DFT results

GGA-PBEsol run on Ba2In2Bi2P [C2/m], (010) surface, 6.5 Å film finished: E_vac − EF = 3.7 eV
vdW-DF2 run on tetragonal CoPdNi₂(110) surface [P4/mmm], 5.4 Å slab (remark: doubtful: it includes the strain energy of another functional's geometry) finished: surface energy γ = 1.4 J m⁻²
r²SCAN run on Mn2Al3Si2 [Cm], (010) surface, 7.5 Å film (remark: doubtful) finished: average DOS within approximately ±0.2 eV of the Fermi level = 0.311 states/eV per atom, spin polarisation near the Fermi level = -17.75 %, max. atomic spin moment ms = 3.570 Bohr magnetons
HSE run on tetragonal La₂RuIrP₂O₂ [P-4m2] finished: average DOS within approximately ±0.4 eV of the Fermi level = 0.132 states/eV per atom
HISS+SOC run on HgAsP [R3m], (11-20) surface, 5.2 Å film finished: calculated bandgap energy = 1.1 eV
HISS run on orthorhombic MnZn₂N₃ [Cmc2₁] (remark: not the ground state) finished: max. atomic spin moment ms = 2.079 Bohr magnetons
HSE run on tetragonal NiCu₂Al(100) surface [I4/mmm], 5.3 Å slab (remark: doubtful) finished: E_vac − EF = 4.5 eV
r²SCAN-L run on Ru2Al3 [I4/mmm] finished: average DOS within approximately ±0.4 eV of the Fermi level = 0.316 states/eV per atom
HSE12s+SOC run on monoclinic Ba₂CaMoO₆ [C2/m] finished: calculated direct band gap = 3.763 eV
HSE run on orthorhombic ordered Mg₁.₅Zn₀.₅SnO₄ [Imm2], neutral zinc-on-tin antisite defect (Zn_Sn), 28-atom cell, μi = μi(pure element) (remark: doubtful: it includes the strain energy of another functional's geometry) finished: formation energy E_f = 5.4 eV
GGA-PBEsol run on calcite-type LuBO₃ finished: average high-frequency dielectric constant = 3.517, mean long-wavelength refractive index = 1.875, birefringence n∥ − n⊥ relative to the optic axis = -0.092
r²SCAN run on orthorhombic Pt₅Ag₃ [Cmmm], lithium-on-silver substitution (Li_Ag) (next to 2 Ag and 10 Pt), x_Li = 16.7% finished: average DOS within approximately ±0.4 eV of the Fermi level = 0.760 states/eV per atom
r²SCAN+SOC run on tetragonal PtPd₁₂In₃ [P4/mmm], mercury-on-indium substitution (Hg_In) (site 1 of 2), 1 out of 6 (remark: doubtful: it includes the strain energy of another functional's geometry) finished: energy of substitution = 1.2 eV
BEEF-vdW run on tetragonal LaPtAlSi₂ [I4mm] finished: average DOS within approximately ±0.2 eV of the Fermi level = 0.369 states/eV per atom
r²SCAN run on tetragonal BaLa₄FeCu₄O₁₃ [P4/m], neutral vacancy on the lanthanum sublattice (V_La), simulation box of 46 atoms finished: average nearest-neighbor outward relaxation at the defect site = 0.166 Å, maximum host-atom displacement = 0.299 Å
HSE12s run on YWN3 [C2/m] finished: calculated direct band gap = 1.528 eV
WC run on tetragonal KGaPo₂(101) surface [I4/mcm], 5.5 Å slab (remark: doubtful: it includes the strain energy of another functional's geometry) finished: surface energy γ = 0.2 J m⁻²
GGA-PBEsol run on Y4Co2In3Ga [Cm] finished: ΔEf = -0.4 eV per atom
HSE run on monoclinic ordered GaTa₀.₅Nb₀.₅O₄ [P2] finished: mixing energy relative to GaTaO₄ and GaNbO₄ in the P2/c structure = -0.151 meV per atom
DFT-LDA run on CaO₃, (010)-oriented film, approximately 9 Å thick, with Se on the outermost O sites finished: valence band maximum below the vacuum level = 6.1 eV
GGA-PBEsol run on orthorhombic Sr₂Ca₂SO₃ [Imm2] finished: directionally averaged hole effective mass (harmonic mean) = 1.065 m_e, maximum phonon frequency at Γ (simulation cell) = 412.7 1/cm
rev-vdW-DF2 run on InSiTe3 [P-31m], sheet, 2 layers finished: E_vac − E_CBM = 4.8 eV
GGA-PBEsol run on Zr₃O, (10-10)-oriented film, approximately 8 Å thick, with S on the outermost O sites finished: E_vac − EF = 3.3 eV
HSE run on monoclinic Na₂Cu₂ZrS₄(001) surface [C2/m], 19.5 Å slab finished: E_vac − E_CBM = 2.3 eV
HSE run on tetragonal Cs₂MnF₂Cl₄(100) surface [I4/mmm], 3.4 Å slab finished: mean nearest-neighbor separation = 2.371 Å, vertical distance between the film's topmost and bottommost nuclei = 3.274 Å, minimum nearest-neighbour distance = 1.793 Å
HISS run on cubic Na₃PoF [Pm-3m] finished: calculated largest Eg near the Fermi energy = 2.631 eV, calculated E_gap (HOMO-LUMO) = 2.631 eV
GGA-PBEsol run on monoclinic Ca₃Pd₄Sn₂(010) surface [C2/m], 6.8 Å slab finished: E_vac − EF = 3.7 eV
SOGGA run on hexagonal CaYPd₄In₂ [P-6m2], tungsten-on-calcium substitution (W_Ca), 1 out of 4 finished: average DOS within approximately ±0.4 eV of the Fermi level = 0.560 states/eV per atom
BEEF-vdW run on monoclinic ordered Sc₂Te₀.₅Se₀.₅ [P2₁/m], zirconium-on-scandium substitution (Zr_Sc) (11-fold site), 1 out of 16 finished: average DOS within approximately ±0.4 eV of the Fermi level = 0.960 states/eV per atom
GGA-PBEsol run on Rh3GeBi2 [Cmc21] finished: bulk modulus K = 141 GPa
HSE06+D3(BJ) run on monoclinic ordered Sn₀.₅Ge₀.₅S₀.₅Se₁.₅ [Cm], 2D sheet, 2 layers thick finished: calculated direct band gap = 0.955 eV
GGA-PBEsol run on Heusler MnCo₂Sn, germanium-on-manganese substitution (Ge_Mn), 1 out of 8 finished: a-axis lattice constant = 5.913 Å, average distance from the dopant site to its 8 nearest neighbors = 2.510 Å, change in average atomic volume = 0.656 %